Simulation summary

At the DFT-PBE level, AlBN2 in No. 160 (+2% biaxial strain in the (0001) plane) shows a cell volume per atom of 9 Å^3/atom.